According to HSE06, a defect pair of substitutional Fe on the Ga site and substitutional Sn on the Ga site in GaN (charge 0, spin 2, about Cs symmetry, nucleus: Ga with 4 N at 1.92 to 1.96 Å, 3.08 Å from the atom with the most spin, mean of 2 alike) has a C_Q(⁶⁹Ga) of -7.54 MHz, an asymmetry parameter η of 0.16, a net spin within the atom's Voronoi cell of 0.006 electrons, a l = 0 projected spin population in the atom's PAW sphere of 0.002 electrons, a l = 1 component of the spin population in the atom's PAW sphere of 0.002 electrons and an integrated d spin density inside the atomic PAW sphere of 0.002 electrons.
According to DD-PBE0 on HSE06 geometries, substitutional Ir on the Ga site in monoclinic Ga2O3 (charge +1, spin 1/2, on the Ga site with 6 O at a mean 2.00 Å, about Cs symmetry, nucleus: Ga with 4 O at 1.82 to 1.91 Å, 3.36 Å from the atom with the most spin) has a C_Q(⁶⁹Ga) of 22.3 MHz and a net spin within the atom's Voronoi cell of 0.004 electrons.